Calculated properties

α-SrCN2 / HSE06 hybrid DFT / calculated energy gap: 4.80 eV
Hg2GeSe4 (I-4, tetragonal) / DD-RSH-CAM with spin-orbit coupling / calculated energy gap: 1.31 eV; vs experimental value: band gap 1.17 eV (low-temperature tetragonal)
Sc2SnS (R-3m, rhombohedral) / HSE06 hybrid DFT / calculated energy gap: 0.00 eV
Sr2NdBiO6 (P21/c) / HSE06 hybrid DFT (remark: 4f levels left out) / calculated energy gap: 3.65 eV
NaH8BC4O4 (C2/c) / HSE06 hybrid DFT / calculated energy gap: 6.17 eV
AgCuHgSnTe4 (I-4, tetragonal), start: HSE06 / GW (G0W0 from HSE06) / calculated energy gap: 0.21 eV
CuGa3As2Te2 (P-4m2, tetragonal) / HSE06 hybrid DFT / calculated energy gap: 0.92 eV
bixbyite In2O3 (Ia-3) / HSE06 hybrid DFT / calculated energy gap: 2.63 eV; vs experimental value: band gap 2.9 eV (cubic bixbyite, indirect)